DFT results

Within LDA on r2SCAN+rVV10 geometries, an unsupported 6-cation-layer (100) slab cleaved from ferroelectric o-ZrO₂ (Pca21) (polar axis along c, 1 O per surface replaced by 2 F each, per 26 Å² cell) (remark: not checked against measurements) is found to have a surface energy per unit area (mean of both faces, relative to the crystal and free HF and H2O at 0 K) of -0.01 J/m^2, an E_form referenced to monoclinic P21/c bulk and free molecular HF and H₂O at 0 K of 37.9 meV per cation, an E_rel of the parent crystal (reference: bulk monoclinic P21/c) of 40.1 meV per cation, an oxygen-to-fluorine substitution energy of the bare film per O replaced by 2 F (reactant HF, byproduct H₂O, negative if favorable) of -2.804 eV and an absolute vacuum-level difference between the two surfaces of 0.00 eV. Within LDA on r2SCAN+rVV10 geometries, a free-standing (100) film of 6 cation layers cut from monoclinic (P21/c) HfO2 (with 3 H2O taken up on each face per 27 Å² cell) (remark: the same calculation in r2SCAN+rVV10 missed its lab check) is found to have a surface energy per unit area (mean of both faces, relative to the crystal and free H2O at 0 K) of -0.96 J/m^2 and a binding energy per adsorbed H₂O relative to the pristine film (negative for favorable binding) of -1.694 eV.